- CsIn2PuBr6 (space group P1, #1): r²SCAN+rVV10 saturation magnetisation μ_0M_s 0.16 T
- MgRh2RuO6 (space group R3, #146): r²SCAN saturation magnetisation μ_0M_s 0.22 T
- TaFe4Al (space group F-43m, #216): r²SCAN saturation magnetisation μ_0M_s 1.16 T, DOS spin polarization at E_F 19 %
- TiMnRh2 (space group P4/mmm, #123): r²SCAN saturation magnetisation μ_0M_s 0.99 T, DOS spin polarization at E_F -26 %
- NiPd14Ga (space group Amm2): r²SCAN saturation magnetisation μ_0M_s 0.22 T, DOS spin polarization at E_F -58 %
- KNpO2(NO3)3 (space group C2/c, #15): r²SCAN saturation magnetisation μ_0M_s 0.051 T
- CsZnUS3 (space group Cmcm, #63): r²SCAN+rVV10 saturation magnetisation μ_0M_s 0.21 T
- CrNi12In3 (space group P4/mmm): r²SCAN saturation magnetisation μ_0M_s 0.034 T, DOS spin polarization at E_F -73 %
- CrTiMoO6 (space group P4_2nm, #102): r²SCAN+U saturation magnetisation μ_0M_s 0.49 T
- Ba2Cu2FeO6 (space group R-3m, #166): r²SCAN+U saturation magnetisation μ_0M_s 0.15 T, DOS spin polarization at E_F 100 %
- Fe3Co (space group I4/mmm, #139): r²SCAN saturation magnetisation μ_0M_s 2.49 T, DOS spin polarization at E_F -33 %; vs expt.: Fe3Co (phase not stated): saturation magnetisation = 2.504 T (298 K)
- Fe2Pt (space group Immm, #71): r²SCAN saturation magnetisation μ_0M_s 1.88 T, DOS spin polarization at E_F -55 %
- RbK2PuI6 (space group R3): r²SCAN+U saturation magnetisation μ_0M_s 0.12 T
- Sr3CaCu (space group Pm-3m): r²SCAN saturation magnetisation μ_0M_s 0.012 T, DOS spin polarization at E_F -3 %
- Ag3GeBr2F6 (space group C2/m, #12): r²SCAN saturation magnetisation μ_0M_s 0.043 T, DOS spin polarization at E_F -49 %
- Tl2CrV2Se6 (space group C2/m, #12): r²SCAN saturation magnetisation μ_0M_s 0.26 T, DOS spin polarization at E_F 84 %
- K2U2HfS6 (space group C2/m, #12): r²SCAN+rVV10 saturation magnetisation μ_0M_s 0.23 T, DOS spin polarization at E_F 100 %
- NaTl2NpCl6 (space group C2/m, #12): r²SCAN+U saturation magnetisation μ_0M_s 0.15 T
- FeCoP2 (space group Pmc2_1, #26): r²SCAN saturation magnetisation μ_0M_s 0.063 T, DOS spin polarization at E_F 18 %
- Rb3NpTi2O8 (space group P-3m1, #164): r²SCAN saturation magnetisation μ_0M_s 0.092 T
- CuPuBr5 (space group C2/c, #15): r²SCAN+rVV10 saturation magnetisation μ_0M_s 0.20 T
- CoAuTe4 (space group P2/m): r²SCAN+rVV10 saturation magnetisation μ_0M_s 0.009 T, DOS spin polarization at E_F 44 %
- Ta4FeAs (space group P4/mcc, #124): r²SCAN saturation magnetisation μ_0M_s 0.019 T, DOS spin polarization at E_F -7 %
- RbCe2S4 (space group Pnma, #62): r²SCAN+rVV10 saturation magnetisation μ_0M_s 0.005 T, DOS spin polarization at E_F 1 %